Calculated properties

[ωB97X-D3(BJ)] gaseous Sb(NEtMe)2(OH)⁻, doublet, anion of: bis(ethylmethylamido)(hydroxo)antimony (remark: the ion is at best metastable): minimum Sb–N distance between central atom and ligand = 2.052 Å, longest Sb–N distance from the central atom to a ligand = 2.194 Å, distance between Sb and O = 2.171 Å, N–Sb–N interatomic angle = 85 °, smallest angle subtended at antimony by its nitrogen and oxygen neighbours = 84 °, largest N–Sb–O bond angle = 156 °